* Sc$_6$AsN$_5$ (No. 157), -0.5% equibiaxial strain in (0001): LDA strain-induced change in total energy 0.090 meV atom⁻¹, mean in-plane stress (negative in compression) -0.152 GPa